At the diffusion Monte Carlo on cohesion (with LDA's fixed nodes, against r²SCAN+rVV10) level, Na2TeI6 (Fddd, orthorhombic) shows a DMC correction to E_coh of -0.12 eV/atom.